formula	case	method	remark	result
SiO2/Si(001)	Si dangling bond (backed by three Si, a model of the Pb1 centre) near the interface, 0.6 Å into the Si from interface 2, total charge 0, reaction: Si-H + HF → Si-F + H2	r2SCAN+rVV10	one path at one site in one model; not checked against measurements	initial-state energy relative to the isolated neutral passivated site and gas-phase HF -0.30 eV; energy at the top of the reaction barrier, taking the isolated uncharged passivated site plus HF in vacuum as zero 1.23 eV; E(separated products) − E(separated reactants) -0.98 eV
Si dangling bond (three O back bonds) near the interface of SiO2 with the polar faces of 4H-SiC	4.6 Å into the amorphous SiO2 from interface 1, the Si face, (0001), of 4H-SiC against SiO2, total charge 0, reaction: Si-H + HF → Si-F + H2	HSE06	one path at one site in one model; not checked against measurements	initial-state energy relative to the isolated neutral passivated site and gas-phase HF -0.17 eV; energy at the top of the reaction barrier, taking the isolated uncharged passivated site plus HF in vacuum as zero 1.52 eV; relative energy of the final state (zero = neutral passivated site alone + HF gas) -1.15 eV; E(separated products) − E(separated reactants) -1.24 eV
an As dangling bond (backed by one Al, one Ga and one In) near the interface of Al2O3 on As-terminated In0.5Ga0.5As(001)	1.0 Å into the In0.5Ga0.5As from interface 2, the lower As-terminated (001) face of In0.5Ga0.5As against Al2O3, total charge 0, reaction: As-H + HF → As-F + H2	HISS	one path at one site in one model; an end point may not be fully relaxed; the path dips below its start; not checked against measurements	initial-state energy relative to the isolated neutral passivated site and gas-phase HF 0.06 eV
Si4O5N2/Si(001)	Si dangling bond (backed by three Si, a centre of the Pb family) near the interface, 0.9 Å into the Si from interface 1, total charge 0, reaction: Si-H + HF → Si-F + H2	RPBE	one path at one site in one model; the reactants have a lower arrangement; not checked against measurements	initial-state energy relative to the isolated neutral passivated site and gas-phase HF 1.24 eV
SiO2 on Si0.75Ge0.25(001) strained to Si	Si dangling bond (backed by two Si and one Ge, a centre of the Pb family) near the interface, 0.9 Å into the Si0.75Ge0.25 from interface 1, total charge 0, reaction: Si-H + HF → Si-F + H2	r2SCAN	one path at one site in one model; not checked against measurements	initial-state energy relative to the isolated neutral passivated site and gas-phase HF -0.34 eV; energy at the top of the reaction barrier, taking the isolated uncharged passivated site plus HF in vacuum as zero 1.18 eV; E(separated products) − E(separated reactants) -0.98 eV